DFT results

ωB97M-V without VV10//ωB97X-D3(BJ) run on gaseous NbOCl3, name: trichlorooxoniobium finished: permanent electric dipole moment = 1.01 D
scalar-relativistic Hartree-Fock run on neutral F atom interacting with a neutral Hf atom in vacuum, lowest-energy electronic solution found, vs. two non-interacting atoms (remark: not checked against measurements; lacks spin-orbit coupling, which matters here) finished: interatomic potential at 0.8 Å = 162.4 eV, interatomic potential at 0.9 Å = 95.22 eV, interatomic potential at 1 Å = 56.79 eV, interatomic potential at 1.1 Å = 33.31 eV, interatomic potential at 1.2 Å = 18.46 eV, interatomic potential at 1.3 Å = 8.881 eV
HSE06 hybrid DFT run on Si, substitutional Y (Y_Si), charge 0, spin 1/2, about C1 symmetry, nucleus: Si with 4 Si at 2.35 to 2.36 Å, 5.33 Å from the atom with the most spin (remark: sensitive to the k-mesh; the isotropic part lacks core polarization) finished: ²⁹Si principal hyperfine coupling constant (smallest in magnitude) = -24.5 MHz, ²⁹Si hyperfine parameter A2 (principal values ordered by magnitude) = -24.8 MHz, ²⁹Si A-tensor eigenvalue of greatest magnitude = -35.3 MHz
transition-state theory on optB88-vdW//r2SCAN+rVV10 run on wurtzite CoO(0001) with 5.7 bridging OH per nm² (a model of cobalt's native oxide), reaction [C4H9S]* + Hf(NMe2)4 → NMe2* + [C4H9S]Hf(NMe2)3 (Hf(NMe2)4 = tetrakis(dimethylamido)hafnium) at a full inhibitor layer of butanethiol (bound by BuSH + OH* → C4H9S* + H2O; 5.7 per nm²), less one molecule per cell,, 1.40 nm² cell, gas at 10 Pa (remark: not checked against measurements; from a constrained structure, not a true saddle; this method nearly closes the oxide's gap; with estimated vibrations) finished: log10 k_fwd (k_fwd in s⁻¹, adsorbed reactant) at 250 °C = -37.0
r2SCAN+rVV10 with HSE06 band edges run on trigonal Te (P3121), substitutional O (O_Te), at the chemical-potential limit giving the lowest formation energy, Δμ(O) = -1.68 eV, Δμ(Te) = 0 eV (elemental references) (remark: an unsure finite-size correction; the defect may not keep this charge in a larger cell; not checked against measurements) finished: energy of formation for net charge +2 with the electron chemical potential at the VBM = 2.37 eV, energy of formation for net charge +1 with the electron chemical potential at the VBM = 2.23 eV
r2SCAN meta-GGA run on a-In–Ga–Zn–O with cation ratio In:Ga:Zn = 3:2:1, O atom (bonded to 1 In, 1 Ga and 1 Zn; 3.13 Å from the defect) at an O vacancy holding one H (charge +1; as H on metal; the missing O was bonded to 2 In and 1 Zn; nearest metals In at 1.9 Å, Zn at 2.3 Å, In at 2.6 Å, Ga at 2.9 Å and Ga at 3.3 Å) (remark: not checked against measurements; a learned potential made the glass; includes a lasting rearrangement of the glass; without the cell's charged background, about 0.2 eV higher per unit of positive charge; with the core hole its sign may differ) finished: initial-state O 1s binding energy relative to the average for oxygen in the defect-free film = -0.08 eV, change in the atom's initial-state O 1s binding energy on introducing the defect = 0.32 eV
ωB97X-D3(BJ) run on protonolysis reaction WCl6(g) + N2H4(g) → W(NH2NH)Cl5(g) + HCl(g) finished: activation entropy at 298 K and 1 bar relative to the separated reactants on the singlet surface = -153.1 J/(mol K), ZPE contribution to ΔH‡ relative to the separated reactants on the singlet surface = -4.2 kJ mol⁻¹
r2SCAN meta-GGA run on tin-doped R3m InGaZnO4 with a dopant concentration of 3.1×10²¹ cm⁻³ (25% of the indium sites), Ga and Zn on separate crystal planes, periodically arranged neutral dopants, cell fixed to the undoped r2SCAN one, spin-orbit interaction omitted (remark: not checked against measurements) finished: EF − E_CBM of the pure host at equal electron concentration with a homogeneous compensating background charge = 1.997 eV
rev-vdW-DF2 on r2SCAN+rVV10 geometries run on hydrogenated amorphous silicon carbonitride (a-SiCN:H, 39 at.% H, Si36N22C28H54 cell), reaction Si-C + H2 → Si-H + H-C of one molecule with one Si-C bond, 1.92 Å bond selected for a low-energy activated complex, first shell of 2 N and 2 C for the attacked Si, 1 H and 3 Si for the leaving C, Si–C–neighbor angles 93°, 102°, 146° (remark: barely checked against measurements; the glass is a bond-switching model; other bonds change too; probably about 0.2 eV too low, to judge by coupled cluster on molecules) finished: ETS (vs. free gas + empty glass) = 1.82 eV, barrier to reaction from the molecule's energetically most favourable state beside the bond = 1.95 eV
rev-vdW-DF2 run on reaction RhCp(CO)2* → RhCp(CO)* + CO* on Rh(111) (remark: this method puts whole depositions too far uphill) finished: ΔE of reaction with adsorbates at infinite separation = -0.60 eV
r2SCAN-D4//ωB97X-D3(BJ) run on the gas-phase dissociative ionization e⁻ + InCl3(PH3) → InCl2(PH3)⁺ + Cl + 2 e⁻ (remark: not checked against measurements) finished: 0 K thermochemical threshold energy = 10.93 eV
transition-state theory with Eckart tunneling on ωB97M-V//ωB97X-D3(BJ) run on the gas-phase oxidative addition IrCl(CO)2 + NH3 → IrH(NH2)Cl(CO)2 (remark: this method missed its lab check on rates; may be far slower at low pressure; the pair may be trapped as a complex) finished: log10 P_rxn (per collision, T = 100 °C, high-pressure limit) = -6.8, log10 P_rxn (per collision, T = 200 °C, high-pressure limit) = -6.4, log10 P_rxn (per collision, T = 300 °C, high-pressure limit) = -6.1, log10 P_rxn (per collision, T = 400 °C, high-pressure limit) = -5.9
transition-state theory on optB88-vdW//r2SCAN+rVV10 run on a-Ta2O5 slab with 4.7 surface OH per nm², reaction O-H* + Ru(EtCp)2 → O-Ru(EtCp)* + EtCpH (Ru(EtCp)2 = bis(ethylcyclopentadienyl)ruthenium) at a full inhibitor layer of (dimethylamino)trimethylsilane (bound by SiMe3(NMe2) + H* → SiC3H9* + C2H7N; 3.9 per nm²), 1.27 nm² slab cell, gas phase at 10 Pa (remark: not checked against measurements; crowded by its periodic images; from a constrained structure, not a true saddle; one patch of a glass that a learned potential made; the slab has a lower form; with estimated vibrations) finished: log10 k_fwd (k_fwd in s⁻¹, adsorbed reactant) at 250 °C = -53.7
RPBE//rev-vdW-DF2 run on formation of CH3C(O)CC(CH3)O* and H* from acac* on the Mo(110) slab, acac: acetylacetonate finished: activation energy (Ea) relative to the adsorbed reactant state = 0.58 eV
PBE0-D3(BJ) run on gas-phase reaction InBr3(SMe2) → InBr3 + Me2S (remark: this method missed its lab check) finished: bond dissociation enthalpy at 298 K = 106.6 kJ mol⁻¹, reaction entropy at 298 K and 1 bar = 154 J/(mol K)
DFT (PBEsol) run on Au (Fm-3m), substitutional Mn on the Au site at the 1/2⟨110⟩ 60° dislocation, b = 1/2⟨110⟩, ξ ∥ ⟨110⟩, (111) glide plane, defect repeated periodically every 8.7 Å along the line finished: distance between Mn and its closest neighboring atom in the bulk = 2.85 angstrom, Löwdin atomic charge on Mn (bulk) = 0.52 e, Hirshfeld magnetic moment of Mn in the bulk = 3.98 μB